DFT results

rhombohedral Al2PAs (No. 160), neutral antisite Al on the P sublattice, +1% biaxial strain in the (0001) plane (cubic {111}), 64-atom supercell, referenced to the pure elements by LAK (remark: doubtful: it includes the strain energy of another functional's geometry) => energy of formation 4.66 eV
monoclinic In7AlN8 (No. 8), neutral In interstitial, vs. pure elements, 32 atoms/cell by PET-MAD-S 1.6 (machine-learned potential) => energy of formation 6.19 eV
orthorhombic Sc3InN4 (No. 65), neutral vacancy on the Sc sublattice (site 2 of 2), vs. pure elements, 32 atoms/cell by r²SCAN (remark: doubtful: it includes the strain energy of another functional's geometry) => energy of formation 9.82 eV
trigonal TaMoS3Se (No. 156), neutral vacancy on the S sublattice (site 2 of 3), vs. pure elements, 24 atoms/cell by optB88-vdW (remark: doubtful: it includes the strain energy of another functional's geometry) => energy of formation 3.33 eV
tetragonal Y2Tl5In (No. 139), neutral vacancy on the Tl sublattice (next to 2 In, 6 Tl and 4 Y), vs. pure elements, 32 atoms/cell by PBE => energy of formation 0.54 eV
tetragonal GeAlAsSe (No. 123), neutral antisite As on the Ge sublattice, vs. pure elements, 32 atoms/cell by PBE => energy of formation 0.49 eV
trigonal V3Co2NiSi3 (No. 156), neutral vacancy on the Si sublattice (next to 1 Co and 3 Ni), vs. pure elements, 36 atoms/cell by r2SCAN+rVV10 (remark: doubtful: it includes the strain energy of another functional's geometry) => energy of formation 4.64 eV
trigonal MoSSe (No. 156), neutral vacancy on the Se sublattice (site 3 of 4), vs. pure elements, 36 atoms/cell by LDA (remark: doubtful: it includes the strain energy of another functional's geometry) => energy of formation 2.84 eV